Simulation summary

| Formula | Space group | Case | Theory | Remark | Result |
|---|---|---|---|---|---|
| substitutional phosphorus on an tantalum site in a-Ta₄N | - | averaged over sites | r2SCAN | not checked against measurements; a learned potential made the glass; some hops differ from the host atom's; some hops don't start from their lowest state; some hops end in hardly any well; sites were chosen for an easy hop of the host's atom | difference in vacancy-mediated diffusion activation energy from Ta self-diffusion, taken as barrier difference less vacancy binding energy 1.36 eV |
| bixbyite In2O3 | Ia-3 | Sn on In's site, S6-symmetric In site, charge +1 | PBEsol (partly with r2SCAN force constants) + T-matrix | not checked against measurements; the defect's scattering is probably a little low; a charged defect's resonance can depend on the cell's size | lowest resonant phonon-scattering frequency, sharp or broad, from the scattering phase shifts 3.5 THz |
| 2H-MoSe₂ (space group P63/mmc) with Te replacing 1% of the Se atoms (3.2×10²⁰ cm⁻³) | - | bulk layered host at its undoped r2SCAN+rVV10 lattice constants, regularly spaced neutral dopants, without spin-orbit effects | r2SCAN on r2SCAN+rVV10 geometries | not checked against measurements | cell volume times rms matrix element of the dopant potential between conduction states separated by 0.76 Å⁻¹ and lying 0.00 eV from the band edge 7 eV Å³ |
| a C dangling bond (backed by three C) with added H near the interface of SiO2 on diamond(111) | - | 0.9 Å into the diamond from interface 2 | r2SCAN | one site in one model; this method missed its lab check | length of the C-H bond, charge 0 1.085 Å; harmonic C-H stretching-mode wavenumber (q = 0) 3142 cm⁻¹; anharmonic C-H stretch wavenumber, charge state 0 3028 cm⁻¹; harmonic vibrational frequency of the C-D stretch, charge 0 2307 cm⁻¹; C-D stretch frequency including anharmonicity, defect charge 0 2245 cm⁻¹ |
| wurtzite zinc oxide | - | vacancy–Ag defect pair (VZn–AgZn), overall spin moment 1 μB when the defect charge is -2, 0 μB when it is -3 | HSE06 + one-dimensional multiphonon theory | the pair isn't bound at some charges; such values missed their lab check badly, and real capture can be far faster | direct NMP electron capture cross section, 300 K, charge state -2 8.4e-21 cm²; direct NMP electron capture cross section, 150 K, charge state -2 2.7e-24 cm²; direct NMP electron capture cross section, 450 K, charge state -2 2e-19 cm²; Cn (300 K, direct multiphonon capture, defect charge q = -2 before capture) 2e-13 cm³/s; activation energy of the electron capture cross-section near 300 K, charge state -2 0.24 eV |
| 2H-aluminum nitride | - | H–Mg defect pair (Hᵢ–Mg(Al)), charge 0, Cs symmetry, local vibrational mode: the highest of 3, mainly a stretch of N-H | HSE06 at r2SCAN's lattice | - | ν_harm 3280 cm⁻¹ |
| the aqueous conversion of [CrO3(C2H4O2)] (tetrahedral, singlet, ligand bound by 1 carboxyl O, protonated at carboxyl O) to [CrO2(C2H3O2)(OH)] (tetrahedral, singlet, ligand bound by 1 carboxyl O) | - | balanced by liquid water; ligand, in any protonation state: acetate | LC-ωPBE-D3(BJ)/SMD//B3LYP-D4 with no outer waters | not checked against measurements | standard Gibbs energy difference (products − reactants) at 25 °C 5.4 kJ mol⁻¹ |
| Zr at the fcc Rh Σ5 (310)[001] symmetric tilt GB | - | 1 solute atom per 0.91 nm² | RPBE | only its sign in r2SCAN was checked against measurements | Δ(2γ_int) per solute atom in the Rice-Wang model, solute in the as-cleaved position (negative = embrittling) 0.59 eV |
| Si(111), with one H on each top Si atom | - | etch step (*Si)3Si• + IF5(g) → (*Si)3SiF + IF4(g) (the dangling bond taking F from IF5), 1.15 nm² cell | r2SCAN+rVV10 | not checked against measurements | adsorption energy of the pre-reaction complex (negative if exothermic) -0.36 eV; relative energy of the separated products (separated reactants = 0) -1.70 eV |
| extra Co atom in amorphous sp²-bonded BN | - | Fermi level in the centre of the gap | DD-PBE0 on r2SCAN geometries | not checked against measurements; the glass is a bond-switching model; no lower charge was tried; the guest binds to a flaw of the glass in some cells | minimum-energy charge state q -1 e |
| product adduct Mo(N(CH₃)₂)Cl₄···Al(N(CH₃)₂)2Cl of the gas-phase ligand exchange between MoCl₅ and Al(N(CH₃)₂)3 | - | spin multiplicity 2 | PW6B95-D3(BJ)//ωB97X-D3(BJ) | not checked against measurements | relative enthalpy at 298 K (vs. separated reactants) -234.5 kJ mol⁻¹ |
| clean Mo(110) | - | surface Mo atom (bonded to 10 Mo, and to Cl of the adsorbate; level with the adsorbate-free surface's top heavy atom; one of 6 alike) beside reacted SiMeCl3 (split into CH3Si (on Mo) and 3 × Cl (on Mo)), surface coverage 0.89 nm⁻² | PBEsol ΔSCF on r2SCAN+rVV10 geometries | its lab check passed, but had no case like this; other products may be lower | Mo 3d5/2 binding energy (referenced to the Fermi level, calibrated to one measured line) 227.72 eV; ΔBE(Mo 3d5/2) vs. the substrate peak -0.18 eV |
| zincblende gallium arsenide | - | Ga-site Hf (HfGa), charge 0, spin 1/2, about D2 symmetry, nucleus: Ga with 4 As at 2.44 to 2.45 Å, 8.04 Å from the atom with the most spin, mean of 4 alike | DD-PBE0 on HSE06 geometries | - | spin density integrated over the atom's Voronoi cell 0.003 electrons |
| cubic yttria | Ia3̄, #206 | N–N defect pair (NO–NO), most stable configuration of each charge state | r2SCAN | depends on the cell's size; its two charges lie on unlike sites or axes; not checked against measurements | ε(4+/3+) − Ev 0.19 eV; rate of change with pressure of ET − EV for the (+4/+3) level -15 meV/GPa; d[EC − ε(+4/+3)]/dP 42 meV/GPa |
| hexagonal gallium nitride | - | Ga-site Nb (NbGa), charge +1, spin 1/2, about C1 symmetry, nucleus: Ga with 4 N at 1.94 to 1.97 Å, 3.29 Å from the atom with the most spin | HSE06 | the isotropic part lacks core polarization | ⁶⁹Ga isotropic hyperfine coupling 79.7 MHz; ⁶⁹Ga anisotropic hyperfine parameter b (A∥ = a + 2b) 4.32 MHz |
| ZnF2(110) | - | ligand transfer F* + SOCl2 → Cl* + SOFCl, which hands Cl to a top Zn atom (originally bonded to 5 F), 1.65 nm² cell | RPBE//r2SCAN+rVV10 | not checked against measurements | adsorption energy of the unreacted molecule (negative = exothermic) 0.21 eV; ΔEr from isolated reactants to desorbed products 0.06 eV; reaction energy to the adsorbed products, referenced to the separated reactants, excluding desorption 0.59 eV; desorption energy of the volatile product -0.53 eV; E_rxn for the most stable form of the surface found, isolated reactants to isolated products -0.07 eV |
| amorphous In-Ga mixed oxide with a molar In-to-Ga ratio of 1:2 | - | O atom (bonded to 1 In and 2 Ga; 3.78 Å from the defect) at interstitial H (charge +1; as a hydroxyl; nearest metals Ga at 2.2 Å, Ga at 2.4 Å, Ga at 2.7 Å, Ga at 2.7 Å and Ga at 2.8 Å) | HSE06 on r2SCAN geometries | such values missed their lab check; a learned potential made the glass; includes a lasting rearrangement of the glass | C_Q (e²qQ/h) of ¹⁷O 4.54 MHz |
| pristine TiN(100) | - | band of the N-Si stretch of Si bonded to three C and N (mixed with the Ti-N stretch of N bonded to Si and five Ti; motion of the slab's own bonds; one mode per cell) at the reacting site after the step SiMe3Cl → SiMe3* + Cl*, 1.2 nm² supercell | r2SCAN+rVV10 | the product may have lower forms | average length of the stretching bonds 1.763 Å; axial component of the bond's Cartesian interatomic force constant 14.5 eV/Å²; participation of the named motion in the band 43 % |
| gaseous V(NtBu)I3 | - | name: (tert-butylimido)triiodovanadium | binary-encounter-Bethe (BEB) theory on Hartree-Fock orbitals with an ωB97M-V threshold | not checked against measurements; its ionization threshold is unsure | total electron-impact ionization cross section Q_ion(70 eV) 29.4 Å²; total electron-impact ionization cross section Q_ion(100 eV) 27.9 Å²; total electron-impact ionization cross section Q_ion(200 eV) 21.4 Å²; total electron-impact ionization cross section Q_ion(500 eV) 12.3 Å²; total electron-impact ionization cross section Q_ion(1000 eV) 7.37 Å² |
| rhodium aluminide | Pm3̄m, #221 | vacancy-mediated migration of Ca, occupying the Rh lattice site, associated with a missing Rh atom | optB86b-vdW on r2SCAN geometries | not checked against measurements; may not be converged with the cell's size | vacancy–solute binding energy, positive for attraction 0.25 eV |
| monoclinic zirconium dioxide | - | Ta–Ge defect pair (TaZr–GeZr), most stable configuration of each charge state | r2SCAN | not checked against measurements | defect relaxation volume in charge state -1 at EF = E_VBM 4.4 Å3; V_rel (q = -1, EF = CBM) 4.3 Å3; sensitivity of the defect formation energy to biaxial tensile strain in the (001) plane, charge state -1, electron chemical potential at the VBM -75 meV/%; strain derivative of the defect formation energy under uniaxial tension along [100], charge state -1, Fermi level at the VBM -70 meV/% |
| amorphous In-Zn oxide (In:Zn = 1:5) | - | Zn atom (neighbours O at 1.95, 1.97 and 1.98 Å; H at 1.66 Å; nearest metal Zn at 2.92 Å; 1.66 Å from the defect) at an O vacancy with one H 2.6 Å away (charge +1; as H on metal; the missing O was bonded to 1 In and 3 Zn; the metals nearest to the vacant site are Zn at 2.4 Å, Zn at 2.6 Å, Zn at 2.7 Å, In at 2.9 Å and Zn at 3.1 Å) | LAK ΔSCF on r2SCAN geometries | not checked against measurements; a learned potential made the glass; includes a lasting rearrangement of the glass; without the cell's charged background, about 0.2 eV higher per unit of positive charge | ΔEB(Zn 2p) with respect to the pristine-film Zn average 0.46 eV |
| extra Co atom in amorphous SiOₓ with x = 1.75 | - | charge state +1, ground-state site in each structural model, averaged over models | r2SCAN | this method missed its lab check; the glass is a bond-switching model | nearest-neighbor distance of Co 2.01 Å |
| gaseous HfF(OH)3 | - | name: fluorotrihydroxohafnium | binary-encounter-Bethe (BEB) theory on G0W0 levels//ωB97X-D3(BJ) | not checked against measurements | total electron-impact ionization cross section Q_ion(100 eV) 11.5 Å²; total electron-impact ionization cross section Q_ion(200 eV) 9.90 Å²; total electron-impact ionization cross section Q_ion(500 eV) 6.23 Å²; total electron-impact ionization cross section Q_ion(1000 eV) 3.88 Å² |
| ordered Ga₀.₇₅Al₀.₂₅P | P4̄3m, #215 | Al-site Nb (NbAl), alloy with an ordered atomic arrangement | r2SCAN with HSE06 band edges | less sure for a partly filled d or f shell; a charge may not be stable | ε(2+/1+) − Ev 0.24 eV; Ec − ε(2+/1+) 2.05 eV; ε(0/1-) − Ev 2.21 eV; Ec − ε(0/1-) 0.08 eV |
| F-substituted rutile SnO₂(110) (initially bare, 4.7 O/nm² replaced, 2 F per O) | - | reaction O(surface) + 2 HF(g) → 2 F(surface) + H2O(g), surface unit cell of 1.29 nm² | (RPA+rSE)@PBEsol//r2SCAN+rVV10 | not checked against measurements; sensitive to the slab's thickness | average reaction energy from zero to this coverage -1.65 eV |
| amorphous Ga₂O₃ (a-Ga₂O₃) | - | O vacancy with one H 2.1 Å away (charge 0; as H on metal; the missing O was bonded to 2 Ga; the metals nearest to the vacant site are Ga at 1.2 Å, Ga at 2.2 Å, Ga at 3.2 Å, Ga at 3.5 Å and Ga at 3.5 Å) | r2SCAN | not checked against measurements; a learned potential made the glass; this form is never the stable one in HSE06 | standard deviation of the complete electron paramagnetic resonance line shape from hyperfine coupling to indium, gallium and hydrogen nuclei 61.2 mT; rms EPR linewidth ΔB_rms (whole pattern, In, Ga and H hyperfine structure, top-contributing nucleus left out) 11.1 mT; fractional spin participation ratio in a supercell of approximately 180 atoms 0.025 |
| antipolar orthorhombic Pbca HfO₂ with a gadolinium cation fraction of 6.25% and a compensating oxygen-vacancy concentration of 1.56% of O sites | - | coherent with the (111) plane of the polar phase at +1% biaxial strain, in its own most stable orientation, one SQS supercell (Hf₃₀Gd₂O₆₃) | r2SCAN+rVV10 | - | effective coordination of Gd atoms 6.9; mean interatomic distance from Gd to its bonded neighbors 2.325 Å; effective coordination of Hf atoms 6.6; mean interatomic distance from Hf to its bonded neighbors 2.135 Å; effective coordination of O atoms 3.4; mean interatomic distance from O to its bonded neighbors 2.140 Å |
| a shorted capacitor of wurtzite Al0.86B0.14N (0001) between Cu(111) electrodes | - | 8 cation planes thick, ordered alloy with zigzag chains of the rarer cation, fcc Cu strained to fit the film, abrupt single-domain model | RPBE on r2SCAN+rVV10 geometries | the same calculation in r2SCAN+rVV10 missed its lab check; the electrode is strained by up to 6.1%; includes any change in the interface's bonding | electron barrier with polarization pointing away from the electrode minus that with it pointing toward the electrode 0.56 eV |
| amorphous InGaZnO_x (In/Ga/Zn molar ratio 3/2/1) | - | O atom (bonded to 2 In and 1 Ga at 1.82 to 2.05 Å), defect-free quenched configuration #8 | HSE06 on r2SCAN geometries | such values missed their lab check; a learned potential made the glass | C_Q (e²qQ/h) of ¹⁷O 4.78 MHz |
| gaseous Si(OH)2(OMe) | - | name: dihydroxo(methoxo)silicon | G0W0@ωB97X-D3(BJ)//ωB97X-D3(BJ) | not checked against measurements | binding energy of occupied level 13 counted down from the HOMO, degenerate levels counted once 16.8 eV; binding energy of occupied level 14 counted down from the HOMO, degenerate levels counted once 17.9 eV; binding energy of occupied level 15 counted down from the HOMO, degenerate levels counted once 19.3 eV; binding energy of occupied level 16 counted down from the HOMO, degenerate levels counted once 22.8 eV; binding energy of occupied level 17 counted down from the HOMO, degenerate levels counted once 31.3 eV; binding energy of occupied level 18 counted down from the HOMO, degenerate levels counted once 31.9 eV |
| Ta₄N₅ | I4/m, #87 | Ge impurity, rich limits from the elemental reference phases or the onset of spontaneous vacancy formation, neglecting secondary compound phases | r2SCAN | not checked against measurements; this route is in doubt | equilibrium interstitial diffusion activation energy Q in the Ta-rich limit, measured from its lowest-energy site 5.24 eV; equilibrium interstitial diffusion activation energy Q in the N-rich limit, measured from its lowest-energy site 5.95 eV |